| formula | case | method | remark | shortest bond length Mo-Mo [Å] | longest bond length Mo-Mo [Å] | bond length Mo-N (to the adsorbate) [Å] |
|---|---|---|---|---|---|---|
| pristine molybdenum (110) substrate | surface Mo atom (bonded to 10 Mo, and to N of the adsorbate; 0.1 Å above the adsorbate-free surface's top heavy atom; one of 2 alike) beside the adsorbed product of the step SiMe3* → SiMe2* + Me* (earlier: SiMe3(NMe2) dissociates at its bond to NMe2), adsorption density 0.89 nm⁻² | r²SCAN+rVV10 | the product may have lower forms | 2.66 | 3.24 | 2.20 |